compound, system, theory, remark, result
"Si-substituted BAs (F-43m, B-site dopant fraction 6.25%, dopant concentration 2.3×10²¹ cm⁻³)", "periodic array of neutral dopants, at the undoped r2SCAN lattice", r²SCAN, not checked against measurements, "average relative change in lattice parameter for an unconstrained cell 0.994 %; ratio of linear lattice strain to dopant concentration, ε/N 4.36 Å3; calculated band gap change due to dopant-induced lattice strain alone 0.031 eV"
cubic diamond (Fd-3m) with 3.12% substitution of C by Ga (dopant density 5.5×10²¹ cm⁻³), "periodic array of neutral dopants, at the undoped r2SCAN lattice", r²SCAN, -, "average relative change in lattice parameter for an unconstrained cell 2.008 %; ratio of linear lattice strain to dopant concentration, ε/N 3.62 Å3"
"Sn-substituted AlAs (F-43m, Al-site dopant fraction 6.25%, dopant concentration 1.4×10²¹ cm⁻³)", "periodic array of neutral dopants, at the undoped r2SCAN lattice", r²SCAN, not checked against measurements, "average relative change in lattice parameter for an unconstrained cell 0.495 %; ratio of linear lattice strain to dopant concentration, ε/N 3.62 Å3; calculated band gap change due to dopant-induced lattice strain alone 0.022 eV"
MgZnO₂ (Pmc21) with 12.5% of the Mg sites occupied by Ce (2.6×10²¹ cm⁻³), "ordered alloy, periodic array of neutral dopants, at the undoped r2SCAN lattice", r²SCAN, not checked against measurements, "average relative change in lattice parameter for an unconstrained cell 1.583 %; ε_a, dopant-induced strain along a with the cell relaxed 2.159 %; ε_b, dopant-induced strain along b with the cell relaxed 1.264 %; lattice strain Δc/c₀ at zero stress 1.327 %; ratio of linear lattice strain to dopant concentration, ε/N 5.98 Å3; calculated band gap change due to dopant-induced lattice strain alone -0.134 eV"
2H-WSe2 (P63/mmc) with F on 2.08% of the Se sites (6.7×10²⁰ cm⁻³), "bulk layered crystal, periodic array of neutral dopants, at the undoped r2SCAN+rVV10 lattice, site symmetry m", r2SCAN+rVV10, "not checked against measurements; another form is close in energy, and other methods may prefer it", "average relative change in lattice parameter for an unconstrained cell -0.112 %; lattice strain Δc/c₀ at zero stress 0.002 %; in-plane lattice strain (⊥ c) on relaxing the cell -0.170 %; ratio of linear lattice strain to dopant concentration, ε/N -1.67 Å3; calculated band gap change due to dopant-induced lattice strain alone 0.002 eV"
"In-substituted ZnSe (F-43m, Zn-site dopant fraction 6.25%, dopant concentration 1.4×10²¹ cm⁻³)", "periodic array of neutral dopants, at the undoped r2SCAN lattice", r²SCAN, not checked against measurements, "average relative change in lattice parameter for an unconstrained cell 0.940 %; ratio of linear lattice strain to dopant concentration, ε/N 6.84 Å3; calculated band gap change due to dopant-induced lattice strain alone -0.121 eV"
GaP (F-43m) at a substitutional Si doping level of 7.7×10²⁰ cm⁻³ (Ga-site dopant fraction x = 3.12%), "periodic array of neutral dopants, at the undoped r2SCAN lattice", r²SCAN, "not checked against measurements; rough, as the carriers share unlike valleys", "average relative change in lattice parameter for an unconstrained cell -0.128 %; ratio of linear lattice strain to dopant concentration, ε/N -1.66 Å3; calculated band gap change due to dopant-induced lattice strain alone -0.006 eV"
AlAs (F-43m) at a substitutional O doping level of 6.8×10²⁰ cm⁻³ (As-site dopant fraction x = 3.12%), "periodic array of neutral dopants, at the undoped r2SCAN lattice, site symmetry 3m", r²SCAN, not checked against measurements, "average relative change in lattice parameter for an unconstrained cell -0.477 %; ratio of linear lattice strain to dopant concentration, ε/N -6.99 Å3; calculated band gap change due to dopant-induced lattice strain alone -0.022 eV"